According to GW (G0W0 from HSE06), CuAu-ordered CuInS2 (P-4m2) (-0.8% biaxial strain in the (001) plane) has a calculated band gap of 1.03 eV. Experiment gives unstrained CuInS2 (chalcopyrite, I-42d) a band gap of 1.53 eV.
At the DD-r2SCANH level, C6H8B2O4 (P-1, no. 2) shows a calculated band gap of 5.71 eV.
At the AK13 level, In7P3As3Sb (Imm2, no. 44) (+1.12% shear strain between [100] and [001]) shows a calculated band gap of 0.72 eV.
At the PBEsol level, IrCuAl2 (Cmme) (at 1.5 GPa) shows a calculated band gap of 0.00 eV.
According to r2SCANh, Mg2HfZrN4 (P2/m) has a calculated band gap of 2.12 eV.
At the HSE06 level, PbBi4S7 (Cm, no. 8) shows a calculated band gap of 1.36 eV.
At the HSE06 level, LuInAl2O6 (P4/mmm) (on the lattice of LuBiAl2O6) shows a calculated band gap of 0.76 eV.
According to PBEsol, ordered Sn0.1875Ge0.75Si0.0625 (R3m, no. 160) has a calculated band gap of 0.00 eV.
According to PBEsol0, PbZn5Se2Te4 (P3m1) has a calculated band gap of 1.41 eV.
At the r2SCANh level, SrCaO2 (R-3m) (-2% biaxial strain in the (0001) plane) shows a calculated band gap of 4.67 eV.
At the PBEsol level, Mo5Ge3 (I4/mcm, no. 140) (-2.25% uniaxial strain along [110], other dimensions held) shows a calculated band gap of 0.00 eV. In the lab, unstrained Mo5Ge3 (I4/mcm) shows a band gap of 0 eV (metallic, no gap).
At the HSE06 level, HfPdPtAl (F-43m) shows a calculated band gap of 0.00 eV.
According to LDA, Mg3Cd2HgTe6 (Cm, no. 8) (-3% uniaxial strain along [100]) has a calculated band gap of 0.95 eV.
According to BEEF-vdW, Mn2FeCoP4 (I-4, no. 82) has a calculated band gap of 0.00 eV.
At the HSE06+D3(BJ) level, C17H22B10 (P-1, no. 2) (at 0.5 GPa) shows a calculated band gap of 2.58 eV.
At the MS2 level, SrSc2S4 (I422, no. 97) (on the lattice of SrAl2S4) shows a calculated band gap of 1.81 eV.
According to B3LYP, CsZn4P2As (P4/mmm) has a calculated band gap of 1.19 eV.
According to PBEsol, Na2LaYTe4 (P2/m) has a calculated band gap of 1.20 eV.
At the M06-2X level, Zn6STe5 (P3m1, no. 156) shows a calculated band gap of 4.01 eV.
At the HSE06 level, Ti2Nb3Ni5 (P4/mmm, no. 123) shows a calculated band gap of 0.00 eV.
At the MVS level, Tl3Bi3Te5Se (Cm, no. 8) shows a calculated band gap of 1.03 eV.
According to evGW0@r2SCAN, scheelite-type barium tungstate (I41/a, no. 88) (-1.2% uniaxial strain along [001]) has a calculated band gap of 7.53 eV.
According to PBEsol+D3(BJ), TlGaSSe (P63mc) (+2.4% uniaxial strain along [11-20]) has a calculated band gap of 0.20 eV.
According to HSE12, Rb2LiAuH6 (I4/mmm, no. 139) has a calculated band gap of 3.94 eV.
At the HSE06+D3(BJ) level, HfSnS3Se (Cm) (-2.4% uniaxial strain along [010], other dimensions held) (remark: doubtful) shows a calculated band gap of 0.36 eV.
According to HISS, TaCo3Al2 (P4/mmm, no. 123) has a calculated band gap of 0.00 eV.
According to HSE06, CdAsP (C2, no. 5) (at 2 GPa) has a calculated band gap of 0.00 eV.
At the SCAN0 level, C16H12N8S2 (P-1, no. 2) shows a calculated band gap of 3.74 eV.
At the HSE06 level, ordered Ba0.25Sr0.75O2 (Pmm2, no. 25) (+3.38% shear strain between [001] and [100]) shows a calculated band gap of 4.14 eV.
According to PBEsol, V2ReS3Se3 (Cm, no. 8) (on the lattice of Mo2ReS3Se3) has a calculated band gap of 0.00 eV.
According to r²SCAN, Hg2Mg5S4Se3 (R3m, no. 160) has a calculated band gap of 0.66 eV.
At the HSE06 level, Ir5Ni3 (I-4m2) (-2.4% biaxial strain in the (001) plane, other dimensions held) shows a calculated band gap of 0.00 eV.